Computed values

r2SCAN predicts that vanadium on the silicon sublattice at the C-core 90° Shockley partial dislocation in C1 Si1 [F-43m] (Burgers vector 1/6⟨112⟩, line along ⟨110⟩, glide plane (111), core structure: glide set, with the double-period reconstruction, one defect per 12.3 Å of line) has a distance from V to its nearest atom (at the core, charge 0) of 1.91 Å, a Löwdin charge of V (at the core, charge 0) of 1.11 e, a Hirshfeld moment of V (at the core, charge 0) of 0.95 μB, a distance of its best site from the core's centre (charge 0) of 0.7 Å and an excess Voronoi volume of its best site in the clean core (charge 0) of 5.1 %. PBEsol gives V replacing W at a ⟨100⟩ dislocation of edge character in W [Im-3m] (b = ⟨100⟩, ξ ∥ ⟨011⟩, (011) glide plane, defect repeated periodically every 8.9 Å along the line) a distance from V to its nearest atom (at the core) of 2.49 Å, a Löwdin charge of V (at the core) of 0.26 e, a distance of its best site from the core's centre of 1.7 Å and an excess Voronoi volume of its best site in the clean core of -5.7 %.